Simulation summary

CaSn in Cmcm, (010) surface, 22.6 Å film
functional: LDA
electron work function: 2.75 eV

(010) InGaSb$_{2}$ surface in #8, film thickness 5.7 Å
functional: r2SCAN+D3(BJ)-ATM
electron work function: 4.36 eV

barium pernitride (BaN$_{2}$) in #15, (010) facet, film thickness 8.7 Å
functional: PBEsol
electron work function: 1.86 eV

(001) rocksalt lutetium bismuthide surface, film thickness 12.5 Å
functional: LDA
electron work function: 4.42 eV

(0001) C40 tantalum disilicide surface, film thickness 4.4 Å
functional: PBE
electron work function: 4.35 eV
experiment: TaSi2 (P6222): work function 4.71 eV (298 K)

GeBiSbSe4 in R3m, sheet, 2 layers
functional: LDA
remark: doubtful
electron work function: 5.82 eV

NiW, thin (110)-oriented layer, roughly 9 Å in thickness, outermost W sites occupied by Ru
functional: PBE
electron work function: 4.67 eV

tungsten (W), thin (110)-oriented layer, roughly 11 Å in thickness, outermost W sites occupied by Ta
functional: WC
electron work function: 4.93 eV

LiPd2Sn in Fm-3m, (110) surface, 9.0 Å film
functional: r2SCAN
electron work function: 4.30 eV

(100) TaZrCu surface in #107, film thickness 7.2 Å
functional: r2SCAN+SOC
electron work function: 3.81 eV

SrLaI$_{4}$, thin (001)-oriented layer, roughly 9 angstroms thick
functional: revPBE+D3(BJ)
electron work function: 2.31 eV

NbSTe in #160, 2D sheet, 2-layer
functional: vdW-DF-C09
remark: doubtful
electron work function: 5.31 eV

(001) FePtSi$_{2}$ surface in #4, film thickness 14.0 Å
functional: PBE
remark: doubtful
electron work function: 4.96 eV

(100) CaMn$_{5}$S$_{6}$ surface in #12, film thickness 16.6 Å
functional: LDA
remark: not the ground state
electron work function: 4.74 eV

(001) Th2S3-type titanium sesquioxide surface, film thickness 16.4 Å
functional: PBEsol
remark: doubtful
electron work function: 3.47 eV
experiment: Ti2O3 (R-3c): work function 3.9 eV (single crystal, (10-12) face, UHV cleaved)

WMoS$_{2}$Te$_{2}$, Mo-site vanadium in a sheet, with 16.7% vanadium and +2.4% equibiaxial strain in the sheet plane
functional: LDA
electron work function: 5.29 eV

aluminum nitride (AlN), neutral $\mathrm{V_{N}}$ in a sheet, 32-atom simulation cell
functional: PBE
electron work function: 2.63 eV

(100) AuAl surface in #11, film thickness 6.4 Å
functional: PBE
electron work function: 4.26 eV

(110) fcc copper surface, film thickness 6.2 Å
functional: LDA
electron work function: 4.69 eV
experiment: work function 4.7 eV (fcc, (110) face)

(110) TiWSi$_{4}$ surface in #22, film thickness 8.0 Å
functional: optB86b-vdW
electron work function: 4.48 eV

(11$\bar{2}$0) AgCuAl$_{3}$ surface in #156, film thickness 6.3 Å
functional: PBEsol
electron work function: 4.52 eV

vanadium dioxide (VO$_{2}$), thin (100)-oriented layer, roughly 9 Å in thickness, outermost O sites occupied by Se
functional: AM05
electron work function: 5.10 eV

(11$\bar{2}$0) Si$_{2}$CGe surface in #160, film thickness 8.4 Å
functional: r2SCAN
electron work function: 4.64 eV

(100) WMoSi$_{4}$ surface in #65, film thickness 9.0 Å
functional: WC
electron work function: 4.37 eV